Calculated properties

crystal; symmetry; functional; remark; mean density of states in a window of roughly ±0.2 eV centred on EF [states/eV per atom]; degree of spin polarisation around EF [%]; maximum site-projected spin moment [Bohr magnetons]
Mn2Fe5Pd; Imm2; optPBE-vdW; not the ground state; 1.159; -6.54; 2.180